First-principles data

r2SCAN+rVV10 predicts that Na2TlPbCl6 (R3) has an ab-plane effective electron mass of 7.0 m_e and an electron m* (∥ c) of 46 m_e. r2SCAN+rVV10 gives RbTlAg2Cl6 (R3) an ab-plane effective electron mass of 0.60 m_e and an electron m* (∥ c) of 1.1 m_e. r²SCAN gives PaBiLi2O6 (R-3, No. 148) an ab-plane effective electron mass of 2.9 m_e and an electron m* (∥ c) of 1.5 m_e. r2SCAN+U gives V3CrZn2O8 (R-3, No. 148) an ab-plane effective electron mass of 8.3 m_e and an electron m* (∥ c) of 7.2 m_e. r2SCAN+rVV10 predicts that TmBaLiCl6 (P-31c, No. 163) has an ab-plane effective electron mass of 2.5 m_e and an electron m* (∥ c) of 3.5 m_e. r²SCAN predicts that Ag2IrLiH6 (P-3m1, No. 164) has an ab-plane effective electron mass of 0.51 m_e and an electron m* (∥ c) of 0.55 m_e. r2SCAN+rVV10 predicts that K2CdSnBr6 (R3) has an ab-plane effective electron mass of 0.42 m_e and an electron m* (∥ c) of 0.41 m_e. r2SCAN+rVV10 predicts that YTm2Cs3S6 (C2/m, No. 12) has an electron effective mass along [100] of 0.43 m_e, an electron effective mass along b of 0.43 m_e and an electron effective mass perpendicular to the ab plane of 0.55 m_e. r2SCAN+rVV10 gives In(NH3)2F3 (C2/m) an effective electron mass at 3° to the a* axis of 0.42 m_e and an electron effective mass perpendicular to that direction of 0.54 m_e. r²SCAN gives RhMgY2O6 (P2_1/c, No. 14) an electron effective mass along b of 7.3 m_e and an effective mass of electrons at an angle of 8° to the crystallographic c axis of 14 m_e. r2SCAN+U gives MnHf(SO4)3 (R3c) an ab-plane effective electron mass of 3.9 m_e and an electron m* (∥ c) of 3.0 m_e. r2SCAN+rVV10 gives In2(N2H6)F8·2H2O (P-1, No. 2) an electron mass 24° off the [11−1] direction of 0.55 m_e, an electron mass 16° off the [1−10] direction of 0.63 m_e and an electron mass 7° off the [111] direction of 0.79 m_e. r2SCAN+rVV10 predicts that Rb3OF (C2/c) has an effective mass of electrons at an angle of 4° to the crystallographic c axis of 0.48 m_e, an electron effective mass along b of 0.54 m_e and an effective electron mass at 4° to the a* axis of 0.56 m_e. r2SCAN+rVV10 predicts that C21H15BrO (Cc, No. 9) has an electron m* (∥ c) of 5.6 m_e, an electron effective mass along b of 5.7 m_e and an effective mass of electrons normal to the (100) plane of 10 m_e. r²SCAN gives Zr2EuPbO6 (Imm2, No. 44) an electron effective mass along [100] of 0.44 m_e, an electron m* (∥ c) of 0.60 m_e and an electron effective mass along b of 1.9 m_e. r2SCAN+rVV10 predicts that MnTi2S6 (C2/m) has an electron effective mass along b of 0.51 m_e, an electron mass 29° off the [101] direction of 0.71 m_e and an electron mass 12° off the [10−1] direction of 2.1 m_e. r2SCAN+rVV10 predicts that ThCaRb2Se4 (P2/m, No. 10) has an electron effective mass along b of 0.51 m_e, a m_e* along [101] of 0.64 m_e and an electron mass 6° off the [10−1] direction of 3.5 m_e. r2SCAN+rVV10 gives C15H17NO2S (P-1, No. 2) an electron mass 17° off the [10−1] direction of 7.7 m_e, an effective electron mass along a direction 17° from [010] of 12 m_e and an electron mass 15° off the [1−11] direction of 33 m_e. r2SCAN+rVV10 predicts that I-WCu2S4 (I-42m, No. 121) has an ab-plane effective electron mass of 0.98 m_e and an electron m* (∥ c) of 8.2 m_e. r2SCAN+rVV10 gives C24H20Mn3N10O10 (P-1, No. 2) an electron mass 21° off the [11−1] direction of 3.9 m_e, an electron mass 13° off the [1−1−1] direction of 7.2 m_e and an electron mass 21° off the [101] direction of 32 m_e. r²SCAN predicts that SrRuTeO6 (P312) has an ab-plane effective electron mass of 17 m_e. r2SCAN+U predicts that CoTe2O5 (Pbcn, No. 60) has an electron m* (∥ c) of 0.66 m_e, an electron effective mass along b of 1.6 m_e and an electron effective mass along [100] of 1.9 m_e. r2SCAN+U predicts that MnP2O6 (C2/c, No. 15) has an electron m* (∥ c) of 0.48 m_e, an electron effective mass along b of 0.52 m_e and an effective mass of electrons normal to the (100) plane of 0.55 m_e. r2SCAN+U gives CrYO4 (P2_1/c, No. 14) an effective mass of electrons at an angle of 8° to the crystallographic c axis of 3.1 m_e, an electron effective mass along b of 4.7 m_e and an effective electron mass at 8° to the a* axis of 16 m_e. r2SCAN+U predicts that In2CrF5 (P-1) has an effective electron mass along a direction 8° from [010] of 0.68 m_e, an electron mass 23° off the [10−1] direction of 5.8 m_e and an electron effective mass at 17° from the normal to the ab plane of 11 m_e. r²SCAN predicts that Na3Ce2SmS6 (C2/m) has an electron effective mass perpendicular to the ab plane of 1.3 m_e, an electron effective mass along b of 1.8 m_e and an electron effective mass along [100] of 1.8 m_e. r2SCAN+U predicts that TiTlF4 (C2/c, No. 15) has an electron mass 24° off the [10−1] direction of 5.9 m_e, an electron effective mass along b of 7.7 m_e and an electron mass 22° off the [101] direction of 13 m_e. r2SCAN+rVV10 predicts that C20H39N5O7 (P1, No. 1) has a m_e* (2° from [100]) of 16 m_e. r2SCAN+rVV10 predicts that Y2SmRb3Se6 (C2/m, No. 12) has an electron effective mass along [100] of 0.48 m_e, an electron effective mass along b of 0.48 m_e and an electron effective mass perpendicular to the ab plane of 0.70 m_e. r²SCAN predicts that W2Ba3O9 (R-3c, No. 167) has an ab-plane effective electron mass of 7.4 m_e and an electron m* (∥ c) of 1.9 m_e. r2SCAN+U gives NpU2Ba3O9 (C2/m, No. 12) an electron mass 6° off the [10−1] direction of 26 m_e, an electron mass 13° off the [101] direction of 38 m_e and an electron effective mass along b of 38 m_e. r2SCAN+rVV10 gives C6H6N2O5 (P-1, No. 2) a m_e* (4° from [100]) of 0.85 m_e, an electron mass 11° off the [1−1−1] direction of 8.0 m_e and an electron mass 5° off the [01−1] direction of 21 m_e.